Computed values

According to r2SCAN+rVV10, a C atom (in C4H12NSi; bonded to 2 H, N and C; one of 2 alike) of the adsorbed product of the step O-H* + SiH2(NEt2)2 → O-SiH2(NEt2)* + HNEt2 on hydroxylated wurtzite ZnO(10$\bar{1}$0) bearing terminal OH, bridging OH and H$_2$O at 3.0, 3.0 and 3.0 per nm² respectively (0.75 nm⁻² coverage) (remark: the product may have lower forms) has a minimum C–H bond length of 1.09 Å, a distance from C to its farthest bonded H neighbor of 1.10 Å, a d(C–N) of 1.46 Å, a carbon–carbon bond length of 1.52 Å and a vertical distance above the highest heavy atom of the adsorbate-free surface of 1.8 Å.
According to optB88-vdW//rev-vdW-DF2, NH$_2$ coadsorbed with acac on Mo(110) (acac preadsorbed at 2.3 nm⁻²) (1.75 nm² cell, acac: acetylacetonate) (remark: the same calculation in rev-vdW-DF2 missed its lab check on clean surfaces; the layer rearranges into a lower form than its reference) has a ΔE$_{form}$ (ref. NH$_3$(g) and H$_2$(g)) of -1.09 eV.